DFT results

We ran rev-vdW-DF2 on Sc$_{2}$Rh$_{4}$PbAl (P4/mmm, #123) and found that its E$_{f}$ is -0.8 eV atom⁻¹.
We ran rSCAN on WCo5PtAl (Amm2) (remark: doubtful: it includes the strain energy of another functional's geometry) and found that its E$_{f}$ is 0.0 eV atom⁻¹.